Simulation summary

- C5 Ge1 Si5 Sn1 (space group P3), vanadium substitutional on Si (site 1 of 3), 1 in 15: r2SCAN ΔE$_{sub}$ 1.33 eV
- Al2 As4 Ga5 In3 P6 (space group C2): LDA (remark: doubtful: it includes the strain energy of another functional's geometry) mixing energy relative to In$_4$AlP$_3$As$_2$ and Ga$_4$AlP$_3$As$_2$ in the I-4m2 structure 10.65 meV atom⁻¹